non-crystalline InGaZnO4 formed by cooling at 270 kelvin per picosecond, O atom (neighbours Ga at 1.86 Å (which has 4 O), In at 2.10 Å (5 O), In at 2.15 Å (5 O)), defect-free, melt-quenched sample 1 | r²SCAN ΔSCF (remark: not checked against measurements; a learned potential made the glass) | O 1s BE shift vs. mean O BE of the defect-free film: -0.25 eV